## BMe(CF3)(SMe), 300 °C
Our DFT code (PBE-D3) results
reaction energy on the oxide surface: -0.36 eV
log₁₀ S (selectivity for oxide): -0.58
log10 of the exposure required for full coverage of the hole, in Pa·s: 2.11
log₁₀(fraction of the slower surface coated): -0.20

## B(SCH3)3 (T = 120 °C)
PySCF (B3LYP, small basis) results
reaction energy on the oxide surface: -0.50 eV
log₁₀ S (selectivity for oxide): 0.06